DFT results

Compound, Symmetry, Case, Method, Remark, Result, expt.
NaAuPbSe2, "P2/c, #13", -, DSH+SOC, -, theoretical direct band gap 2.359 eV, -
LaYOs4, F-43m, -, HSE06, -, DOS near EF (about ±0.2 eV) 0.766 states/eV per atom, -
LaInO3, "P6_3/mmc, #194", under uniaxial strain of -1% in the [11-20] direction, DD-PBE0, -, theoretical direct band gap 4.571 eV, -
MnAgGa, "P6_3/mmc, #194", -, PET-OMat-S (machine-learned potential), -, formation energy per atom 0.1 eV/atom, -
V3Ge, "P4/mmm, #123", -, HSE06, -, formation energy per atom -0.4 eV/atom, "V3Ge (cubic, Pm-3n): formation enthalpy = -141.2 kJ/mol, or -0.3659 eV/atom (298 K)"
Co2PdSi2, "P4/mbm, #127", -, LDA, -, formation energy per atom -0.7 eV/atom, -
CaNi4O8, "R-3m, #166", +1.5% (0001) biaxial strain, optB86b-vdW+U, -, maximum atom-resolved spin moment 1.785 μB, -
WMoRu5Ir, Amm2, -, SevenNet-0 (machine-learned potential), without LO-TO splitting, ω_max(Γ) 213 cm^-1, -
NiF3, "Pm-3m, #221", -, r²SCAN, -, mean atomic volume 13 Å3/atom, -
TiZr2S6, "C2/m, #12", -, r²SCAN+D3(BJ), -, "D_calc 3.616 g/cm3; ⟨dNN⟩ 2.484 Å; lattice parameter along the a axis 13.15 Å; length of lattice vector b 3.591 Å; lattice constant c 8.505 Å; ∠(a, c) of the conventional cell 104.9 °", -
PbTiF6, Fm-3m, -, vdW-DF-cx, -, mean atomic volume 20 Å3/atom, -
InAl4P4As, "R3m, #160", -, AM05, -, harmonic mean of the directional hole effective masses 0.343 m0, -
Sn3S2Se4, "P-3m1, #164", +1.5% (0001) biaxial strain, rVV10, doubtful: it relaxed to a cell whose proportions differ from the given one's by over 8%, minimum optical phonon frequency ω_min at the Γ point (imaginary modes negative) 21.60 cm^-1, -
GaBNAs, "P-6m2, #187", at 1.5 gigapascals, HSE06+D3, doubtful: two programs disagree under rev-vdW-DF2, theoretical energy gap 0.3 eV, -
BaLu2As2, "I4/mmm, #139", -, HSE06, -, theoretical energy gap 0.0 eV, -
K3RbAg2Bi2, "Pm, #6", -, r²SCAN, -, "lattice parameter along the a axis 6.719 Å; length of lattice vector b 6.428 Å; lattice constant c 7.023 Å; D_calc 4.714 g/cm3; ⟨dNN⟩ 3.229 Å; ∠(a, c) of the conventional cell 103.8 °", -
K2GeBr4, "C2/m, #12", "+1% (001) biaxial strain, out-of-plane dimension fixed", r²SCAN, without LO-TO splitting, ω_max(Γ) 145 cm^-1, -
Hg3ZnSeS2Te, Cm, -, optPBE-vdW, -, "Γ-point frequency of the computational cell's topmost phonon branch 259.6 cm^-1; energy of mixing ΔE_mix (reference states: Hg3ZnS3Te and Hg3ZnSe3Te, both in space group R3m) 2.272 meV/atom", -
TaZn5, P-62m, -, r²SCAN+SOC, -, theoretical energy gap 0.0 eV, -
Mg3AgZn2, "P4/mmm, #123", -, PBEsol, -, mean atomic volume 17 Å3/atom, -
Ta3MoSnP3, "Amm2, #38", keeping the Ta3MoAsP3 lattice, r²SCAN, -, DOS near EF (about ±0.2 eV) 0.365 states/eV per atom, -
HgSnZn2Te4, "C2/m, #12", -, r²SCAN, -, formation energy per atom -0.2 eV/atom, -
CoCu8, I4/mmm, on the lattice of CoNi8, HSE06, -, theoretical energy gap 0.0 eV, -
ZrZnAg, "I4mm, #107", -, PBEsol, -, compression modulus 114 GPa, -
La3HF2Cl6, Cm, -, vdW-DF2, -, theoretical energy gap 3.6 eV, -
Co2AlSi2, "P-3m1, #164", +1% (0001) biaxial strain, PBEsol, -, DOS near EF (about ±0.2 eV) 0.308 states/eV per atom; total energy per atom referenced to zero strain 2.804 meV/atom; direction-averaged in-plane stress σip (positive for tension) 3.626 GPa, -
La3AuAl3Si2, "P-62m, #189", -, HSE06, -, DOS near EF (about ±0.2 eV) 0.387 states/eV per atom, -
LaIn2BiTe4, P2/m, +2.4% biaxial strain in the (001) plane, LDA, without LO-TO splitting, ω_max(Γ) 133 cm^-1, -
AuTaO3, "R-3c, #167", keeping the AgTaO3 lattice, r²SCAN, without LO-TO splitting, ω_max(Γ) 893 cm^-1, -
AgMnInTe3, "P1, #1", +3% (100) biaxial strain, HSE06, -, maximum atom-resolved spin moment 4.476 μB, -
Ca3LaFe4C4, "I4mm, #107", -, PBEsol, -, "DOS near EF (about ±0.4 eV) 0.771 states/eV per atom; arithmetic mean of the Voigt and Reuss shear moduli 41.90 GPa; VRH-averaged elastic modulus E 102.7 GPa; Γ-point frequency of the computational cell's topmost phonon branch 628.2 cm^-1; energy of mixing ΔE_mix (reference states: CaFeC and LaFeC, both in space group P4/nmm) 10.40 meV/atom; ν_VRH 0.226", -
SiSe2, "I-42d, #122", at 3 gigapascals, r²SCAN, -, lattice parameter along the a axis 5.556 Å; lattice constant c 9.279 Å; D_calc 4.313 g/cm3; ⟨dNN⟩ 2.272 Å; minimum distance from Se to its nearest neighbors 2.272 Å; longest Se bond length in the first coordination shell 2.272 Å, SiSe2 (Ibam) at ambient pressure: density = 3.65 g/cm³